Simulation summary

Formula	Space group	System	Theory	Remark	Result	observed
CuCdHf2O6	R3	-	r2SCAN+rVV10	doubtful: it includes the strain energy of another functional's geometry	formation energy from the elements -2.67 eV/atom	-
In2SeTe	P6_3mc, no. 186	2D sheet, 2-layer slab	LDA	-	calculated E_g (direct) 0.740 eV	-
MgTe3Zn2	Pmm2, no. 25	neutral native Zn interstitial (Zn_i), 24 atoms per supercell, pure elements as reference	MACE-MPA-0 (machine-learned potential)	-	ΔE_f 1.63 eV	-
Cd3MgO8Zn4	Cm, no. 8	neutral Zn-site vacancy (VZn) (site 3 of 3), 32-atom supercell	PBEsol	doubtful: the moment doesn't fit the electron count, so bands are partly filled on this k-mesh	total spin magnetic moment of the cell 1.8 Bohr magnetons; largest local magnetic moment (spin contribution) 0.303 Bohr magnetons	-
As2GaK2Na	C2/c, no. 15	Ti on the Ga site (TiGa), site fraction 1/4	HSEsol	doubtful: the run may have ended in a false, metastable or unconverged electronic or spin state	calculated largest energy gap near the Fermi level 1.406 eV; calculated energy separation between the highest filled and lowest empty states 0.000 eV; total spin magnetic moment of the cell 0.500 Bohr magnetons; largest local magnetic moment (spin contribution) 0.455 Bohr magnetons	-
Pd	Fm-3m, no. 225	-	PBE	-	lattice constant a 3.940 Å	a = 3.89 Å (fcc, 298 K)
Mo2S3Te	Cm, no. 8	2D sheet, 2-layer slab	r2SCAN+D3(BJ)	-	electron affinity (EA) 4.05 eV	-
N3PTi	Amm2, no. 38	neutral interstitial Li (Li_i), 30-atom supercell	PBEsol	-	calculated largest energy gap near the Fermi level 0.656 eV; calculated energy separation between the highest filled and lowest empty states 0.000 eV	-
Si4TaTi	C2, no. 5	Sn on the Ta site (SnTa), site fraction 1/5	PBE	doubtful: it includes the strain energy of another functional's geometry	substitution energy E_sub 4.28 eV	-
HfTiN2	P4/mmm	C substituting for N (next to 2 Hf and 4 Ti), 1 in 16	PBEsol	-	lattice constant a 3.096 Å; c-axis lattice parameter 4.375 Å; avg. dopant–NN distance (6 neighbors) 2.161 Å; relative change in volume per atom 0.386 %	-
BeS3Zn2	P3m1, no. 156	-	LDA	-	calculated VBM–CBM gap 2.57 eV	-
rock-salt ClNa	-	(1 1 0)-oriented surface, film thickness 11.9 Å	PBEsol	-	ionization potential (IP) 6.26 eV	ClNa (Fm-3m): ionisation energy 8.54 eV (photoelectric threshold)